When BaSr3W4O4N8 [P1, no. 1] is calculated with r2SCANh, the E_form is -1.6 eV per atom. When MgNi3O4 [Pm-3m] is calculated with DFT (r2SCAN), the E_form is -1.6 eV per atom. We ran DFT (r2SCAN) on LaGdO3 [Pnma] and found that its E_form is -3.7 eV per atom. When CuFe2O4H [R-3m, no. 166] is calculated with r2SCAN+rVV10, the E_form is -1.3 eV per atom. When LiLaY2 [R-3m, no. 166] is calculated with DFT (r2SCAN), the E_form is 0.1 eV per atom. When Be8GeSi2As2Se7 [Pmm2] is calculated with DFT (r2SCAN), the E_form is -0.7 eV per atom. When antiperovskite Ti3InN is calculated with DFT (PBEsol), the E_form is -1.0 eV per atom. When K2Al4SnTe8 [P4, no. 75] is calculated with DFT (r2SCAN), the E_form is -0.7 eV per atom. When Zr5ReOs4 [R-3m] is calculated with DFT (PBEsol), the E_form is -0.5 eV per atom. When MgRh3Al2 [P4/mmm, no. 123] is calculated with DFT (r2SCAN), the E_form is -1.0 eV per atom. When Sr2PdTiO5 [Cmcm, no. 63] is calculated with DFT (r2SCAN), the E_form is -2.7 eV per atom. When AlAs [Pbam] is calculated with DFT (r2SCAN), the E_form is -0.6 eV per atom. As measured, AlAs (F-43m) has a formation enthalpy of -27.8 kcal/mol (298 K). We ran r2SCAN+rVV10 on NaMo3Tc3Te3Se5 [P1, no. 1] and found that its E_form is -0.6 eV per atom. When rubidium hydride [P63/mmc, no. 194] is calculated with DFT (r2SCAN), the E_form is -0.2 eV per atom. In the lab, RbH (rock-salt, Fm-3m) shows a formation enthalpy of -12 kcal/mol (298 K). When SrLaMoTcO6 [P21] is calculated with r2SCAN+U, the E_form is -2.7 eV per atom. When KTe2 [Pmma] is calculated with r2SCAN+rVV10, the E_form is -0.7 eV per atom. When Ca4ZrIr [P4/nmm, no. 129] is calculated with DFT (PBEsol), the E_form is -0.3 eV per atom. When Mg2Fe3GeSi2N8 [P1, no. 1] is calculated with DFT (r2SCAN), the E_form is -0.7 eV per atom. We ran r2SCAN+rVV10 on yttrium sulfide [R-3c, no. 167] and found that its E_form is -2.4 eV per atom. In the lab, Y2S3 (P21/m) shows a formation enthalpy of -2.446 eV/atom (298 K). When tantalum hemicarbide [R-3m, no. 166] is calculated with r2SCAN+D4, the E_form is -0.5 eV per atom. In the lab, Ta2C (P-3m1) shows a formation enthalpy of -197.5 kJ/mol, or -0.6823 eV/atom (298 K). When Cu3Pd2Au4Te12 [P-31m, no. 162] is calculated with vdW-DF-cx, the E_form is -0.1 eV per atom. We ran r2SCAN+rVV10 on SmHgW2O8 [P-1] and found that its E_form is -2.4 eV per atom. We ran DFT (r2SCAN) on LiCuSb [P-6m2, no. 187] and found that its E_form is -0.3 eV per atom. We ran r2SCAN+rVV10 on In2Al3Sb5 [Cmc21] and found that its E_form is -0.2 eV per atom. We ran DFT (r2SCAN) on TlLaIn4I4Br4 [I-4, no. 82] and found that its E_form is -1.1 eV per atom. When Ba4PbBi2SnO12 [R3] is calculated with DFT (r2SCAN), the E_form is -2.1 eV per atom. When ordered Hg0.5Zn0.5Te [Pna21, no. 33] is calculated with hybrid DFT (HSE06), the E_form is -0.4 eV per atom. When Rb7Na6Cu30Au14 [P4/mmm] is calculated with DFT (r2SCAN), the E_form is -0.1 eV per atom. When Li2MgHgP2 [I-42d, no. 122] is calculated with DFT (r2SCAN), the E_form is -0.6 eV per atom. We ran HSE06+D3 on As2Te2Se [R-3m, no. 166] and found that its E_form is -0.1 eV per atom. When PdPtBe4 [P4/mmm, no. 123] is calculated with DFT (r2SCAN), the E_form is -0.4 eV per atom. When BaIr2Si2 [P21/c, no. 14] is calculated with DFT (r2SCAN), the E_form is -1.0 eV per atom.